Computed values

Crystal  Symmetry  Case  Functional  Remark  Result
SrNi2Ge  R-3m  -  DFT-PBEsol  -  lowest zone-center optical phonon frequency (negative if imaginary) 73.10 cm^-1
Ca2Ni2GaC(100)  No. 71  slab thickness = 8.0 Å  DFT-HSE06  -  near-Fermi-level density of states (DOS, window half-width ≈ 0.2 eV) 0.526 states/eV per atom
Si8Ge3Sn5  No. 1  neutral V_Ge (next to 1 Si and 3 Sn), relative to the pure elements, supercell of 32 atoms  DFT-HSE06  doubtful: it includes the strain energy of another functional's geometry  defect formation energy 2.29 eV
Ba2AuN  R3m  -  DFT-r2SCAN  -  harmonic average of the effective mass of holes over crystal directions 1.202 mₑ
Zr2NiAl8  No. 123  neutral V_Al (site 2 of 3), supercell size: 33 atoms  DFT (LDA)  -  near-Fermi-level density of states (DOS, window half-width ≈ 0.4 eV) 0.353 states/eV per atom
Bi2Sb2TeSe5  -  ultrathin sheet  PBEsol+D3  -  electron band mass 0.11 mₑ
CoNi3Cu4  No. 115  Pt_Co, 1 in every 4 substituted  PET-OMat-S (machine-learned potential)  -  ΔE_sub -0.65 eV
GaTaO4(010)  No. 60  slab thickness = 5.8 Å  HISS  -  conduction band minimum below the vacuum level 2.99 eV